* titanium monosilicide (TiSi) (Pnma, no. 62), W substitutional on Ti, chemical potentials bounded by the elemental phases or spontaneous vacancy formation, competing compounds not considered: DFT (r2SCAN) (remark: not checked against measurements) dissolution energy of W from bulk W (Ti-rich) 1.54 eV, dissolution energy of W from bulk W (Si-rich) -0.07 eV
* TiAlN2 (I4_1/amd, no. 141), P bound to the N vacancy, P in a N vacancy surrounded by 3 Al and 3 Ti, vacancy creation included, P supplied from P2 gas, removed N to pure N: r²SCAN+rVV10 on rescaled r²SCAN geometries (remark: not checked against measurements) solution energy without ZPE correction 4.47 eV, solution energy including r2SCAN zero-point energy 4.54 eV
* extra Mo atom in amorphous SiOₓ with x = 1.75, q = +3, E_F = E_g/2 above the VBM, average of the lowest-energy sites of all cells: r²SCAN+rVV10 on r²SCAN geometries (remark: not checked against measurements; the glass is a bond-switching model) E_sol (ref. bulk Mo) 10.02 eV, solution energy with a gas-phase Mo atom as reference 4.03 eV
* ScAl (Pm-3m), V on Al's site: RPBE on r²SCAN geometries (remark: not checked against measurements) heat of solution of vanadium (references: bulk V and bulk Al) 0.59 eV
* extra silver atom in organosilicate glass (SiCOH) in which every Si bears one methyl group, q = -1, E_F = E_g/2 above the VBM, average of the lowest-energy sites of all cells: HSE06 on r²SCAN geometries (remark: not checked against measurements; the glass is a bond-switching model) solution energy with a gas-phase Ag atom as reference 1.72 eV
* glassy SnO2, one H2O molecule, guest in the most stable position of one cell, its centre 1.99 Å from the nearest atom of the empty glass, nearest guest–host pair H–O at 1.45 Å: PBE0-D3(BJ) on r²SCAN+rVV10 geometries (remark: not checked against measurements; a learned potential made the glass; for the intact gas, which may also react with the glass) E_sol (vs. free gas, < 0 if bound) 0.05 eV
* OsAl (Pm-3m, no. 221), Hf substitutional on Al, chemical potentials bounded by the elemental phases or spontaneous vacancy formation, competing compounds not considered: DFT (r2SCAN) (remark: not checked against measurements) dissolution energy of Hf from bulk Hf (Os-rich) -1.33 eV, dissolution energy of Hf from bulk Hf (Al-rich) -0.44 eV
* single interstitial La atom in a-Ta40W35Si25, largest-void insertion with ionic relaxation, mean of the per-site values: PBEsol on r²SCAN geometries (remark: not checked against measurements; a learned potential made the glass; the glass settled further at some sites) E_sol (ref. bulk La) 2.66 eV
* an extra Y atom in organosilicate glass (SiCOH) with one methyl group to three Si, charge 0, mean over cells' lowest sites: DFT (r2SCAN) (remark: not checked against measurements; the glass is a bond-switching model) E_sol (ref. bulk Y) 0.50 eV, solution energy with a gas-phase Y atom as reference -3.61 eV
* titanium (Ti) (P6_3/mmc, no. 194), Sc substitutional: DFT (r2SCAN) (remark: not checked against measurements) dissolution energy of Sc, referenced to bulk Sc 0.25 eV
* tungsten semicarbide (W2C) (P-31m, no. 162), Cl bound to the W vacancy, Cl at W vacancy, 3 W and 5 C neighbours, host C displaced off lattice sites, vacancy formation included, Cl2 gas and elemental W references: DFT (r2SCAN) (remark: not checked against measurements) solution energy without ZPE correction 2.84 eV, E_sol (with ZPE) 2.89 eV
* rhodium monosilicide (RhSi) (Pnma, no. 62), Cl bound to the Si vacancy, Cl coordinated by 6 Rh and 2 Si, vacancy formation energy included, Cl referenced to Cl2 gas and removed Si to elemental Si: DFT (r2SCAN) (remark: not checked against measurements) solution energy without ZPE correction 2.93 eV, E_sol (with ZPE) 2.95 eV
* single interstitial Ag atom in a-Al2O3, q = 0, average of the lowest-energy sites of the cells: r²SCAN+rVV10 on r²SCAN geometries (remark: not checked against measurements; a learned potential made the glass; the glass settled further in some cells) E_sol (ref. bulk Ag) 2.54 eV, solution energy with a gas-phase Ag atom as reference -0.64 eV
* glassy GeS2, one CO molecule, guest in the most stable position of one cell, its centre 3.59 Å from the nearest atom of the empty glass, nearest guest–host pair O–S at 3.32 Å: PBE0-D3(BJ) on r²SCAN+rVV10 geometries (remark: not checked against measurements; a learned potential made the glass) E_sol (vs. free gas, < 0 if bound) -0.30 eV
* an extra Hf atom in amorphous Si3N4, charge +1, Fermi level at mid-gap, mean over cells' lowest sites: PBEsol on r²SCAN geometries (remark: not checked against measurements; a learned potential made the glass; the guest binds to a flaw of the glass in some cells; charge or spin leaves the guest in some cells; this method may prefer other sites) E_sol (ref. bulk Hf) 0.14 eV, solution energy with a gas-phase Hf atom as reference -6.92 eV
* single interstitial La atom in a-TaB2, largest-void insertion with ionic relaxation, mean of the per-site values: PBEsol on r²SCAN geometries (remark: not checked against measurements; a learned potential made the glass) E_sol (ref. bulk La) 2.41 eV